Calculated properties

As3 Sb1 Se6 [P-1, No. 2]; vdW-DF-cx; mass density 5.46 g/cm^3; formation energy ΔEcp relative to the most competing phases 36 meV atom⁻¹
spinel MgIn2O4 [Fd-3m]; r2SCAN+U; mass density 5.90 g/cm^3; formation energy ΔEcp relative to the most competing phases 39 meV atom⁻¹
Co1 Ge2 Y1 [Cmcm, No. 63]; r2SCAN; mass density 6.95 g/cm^3; formation energy ΔEcp relative to the most competing phases 7 meV atom⁻¹; atomization energy per atom 4.76 eV per atom; N(EF) 0.43 per eV per atom
Li2SnGeS4 [Cm]; r2SCAN; mass density 3.19 g/cm^3; formation energy ΔEcp relative to the most competing phases 15 meV atom⁻¹; atomization energy per atom 3.63 eV per atom
Cd1 Ga1 P1 S1 [Pca21, No. 29]; r2SCAN; mass density 4.51 g/cm^3; formation energy ΔEcp relative to the most competing phases 29 meV atom⁻¹; atomization energy per atom 3.20 eV per atom
YNiRh2Si2 [Imma]; r2SCAN; mass density 7.57 g/cm^3; formation energy ΔEcp relative to the most competing phases 11 meV atom⁻¹; atomization energy per atom 5.84 eV per atom; N(EF) 0.33 per eV per atom
Ti3Sn2O10 [Cmm2]; r2SCAN; mass density 5.40 g/cm^3; formation energy ΔEcp relative to the most competing phases 36 meV atom⁻¹; atomization energy per atom 5.97 eV per atom
Ba1 La1 Rh4 [F-43m, No. 216]; r2SCAN; mass density 9.85 g/cm^3; formation energy ΔEcp relative to the most competing phases 10 meV atom⁻¹; atomization energy per atom 5.06 eV per atom; N(EF) 0.74 per eV per atom